DFT results

We ran r2SCAN on 121Sb Mössbauer spectroscopy of YVRh2Sb2 [Pmn21, no. 31] and found that its mean IS (vs. InSb) is 2.14 mm/s.